{"compound": "Mg3BeN2O", "space_group": "P4/mmm", "method": "MACE-MPA-0+D3(BJ) (machine-learned potential)", "formation energy [eV per atom]": -1.50}
{"compound": "rhombohedral Mg3SnTe4", "space_group": "R-3m, No. 166", "method": "r²SCAN+rVV10", "remark": "doubtful: it includes the strain energy of another functional's geometry", "formation energy [eV per atom]": -0.79}
{"compound": "tetragonal Mn4Ru2AlGa5", "space_group": "I4mm, No. 107", "method": "r2SCAN", "remark": "not the ground state", "formation energy [eV per atom]": -0.27}
{"compound": "monoclinic AgAl2O3I", "space_group": "Cm, No. 8", "method": "r2SCAN", "formation energy [eV per atom]": -2.05}
{"compound": "TaIrGe", "space_group": "F-43m", "method": "SCAN+rVV10", "formation energy [eV per atom]": -0.83}
{"compound": "trigonal HfZrS2Te2", "space_group": "P-3m1, No. 164", "method": "rVV10", "formation energy [eV per atom]": -1.21}
{"compound": "SrBe2PAs", "space_group": "I4mm", "method": "PBEsol", "formation energy [eV per atom]": -0.67}
{"compound": "Ti2IrRh", "space_group": "Fm-3m", "method": "r2SCAN", "formation energy [eV per atom]": -0.85}
{"compound": "trigonal MnSnTaS6", "space_group": "P3m1, No. 156", "method": "r²SCAN+rVV10", "formation energy [eV per atom]": -0.88}
{"compound": "tetragonal NiAu4Cd", "space_group": "P4/mmm, No. 123", "method": "PBEsol", "formation energy [eV per atom]": -0.04}
{"compound": "trigonal In5GaP6", "space_group": "P3m1, No. 156", "method": "PBEsol", "formation energy [eV per atom]": -0.22}
{"compound": "InGa3N4", "space_group": "P3m1", "method": "r2SCAN", "formation energy [eV per atom]": -0.45}
{"compound": "A-type Y2O3", "measured": "Y2O3 (Ia-3): formation enthalpy -1905.3 kJ/mol (298 K)", "method": "SevenNet-0 (machine-learned potential)", "formation energy [eV per atom]": -3.52}
{"compound": "orthorhombic In2H2I3Br", "space_group": "Fmm2, No. 42", "method": "rSCAN", "remark": "doubtful: it includes the strain energy of another functional's geometry", "formation energy [eV per atom]": -0.43}
{"compound": "tetragonal CaPbTi2O6", "space_group": "P4mm, No. 99", "method": "LDA", "formation energy [eV per atom]": -3.11}
{"compound": "Sn2SSe3", "space_group": "Pmn21", "method": "rev-vdW-DF2", "formation energy [eV per atom]": -0.34}
{"compound": "trigonal Ti2N2Se", "space_group": "P-3m1, No. 164", "method": "PET-OMat-S (machine-learned potential)", "formation energy [eV per atom]": -1.30}
{"compound": "tetragonal Cu3SnTe4", "space_group": "I-42m, No. 121", "method": "HSE06", "formation energy [eV per atom]": -0.23}
{"compound": "Ta4Nb4MnFe", "space_group": "Cmmm", "method": "PET-OMat-S (machine-learned potential)", "formation energy [eV per atom]": -0.06}
{"compound": "monoclinic Li2Ba2ZrS5", "space_group": "C2/m, No. 12", "method": "rSCAN", "remark": "doubtful: it includes the strain energy of another functional's geometry", "formation energy [eV per atom]": -2.01}
{"compound": "In4NPAs2", "space_group": "P3m1", "method": "r²SCAN+SOC", "formation energy [eV per atom]": -0.14}
{"compound": "tetragonal Ca2La2Rh", "space_group": "P4/mmm, No. 123", "method": "HSE06", "remark": "doubtful: it includes the strain energy of another functional's geometry", "formation energy [eV per atom]": -0.38}
{"compound": "orthorhombic Cd2Hg3S3Se2", "space_group": "Imm2, No. 44", "method": "PET-OMat-S (machine-learned potential)", "formation energy [eV per atom]": -0.33}
{"compound": "orthorhombic CaYPd6Au4", "space_group": "Immm, No. 71", "method": "MACE-MPA-0 (machine-learned potential)", "formation energy [eV per atom]": -0.48}
{"compound": "NaCd2GaS4", "space_group": "I-42m", "method": "PBEsol", "formation energy [eV per atom]": -0.80}
{"compound": "cubic MgSnF6", "space_group": "Fm-3m, No. 225", "method": "HSE06", "formation energy [eV per atom]": -3.05}
{"compound": "BaCaLa2Rh", "space_group": "P4/mmm", "method": "LAK", "remark": "doubtful: it includes the strain energy of another functional's geometry", "formation energy [eV per atom]": -0.32}
{"compound": "hexagonal ZrP", "method": "HSE06", "remark": "doubtful: it includes the strain energy of another functional's geometry", "formation energy [eV per atom]": -1.57}
{"compound": "tetragonal TaNi2Al3", "space_group": "P4/mmm, No. 123", "method": "HSE06", "remark": "doubtful: it includes the strain energy of another functional's geometry", "formation energy [eV per atom]": -0.60}
{"compound": "tetragonal TaNb2Rh3", "space_group": "P4/mmm, No. 123", "method": "r2SCAN", "formation energy [eV per atom]": -0.47}
{"compound": "Cs2PbH4", "space_group": "I4/mmm", "method": "RPA@r²SCAN", "formation energy [eV per atom]": 0.00}
{"compound": "tetragonal ZrZn2Ge", "space_group": "I4/mmm, No. 139", "method": "r2SCAN", "formation energy [eV per atom]": -0.32}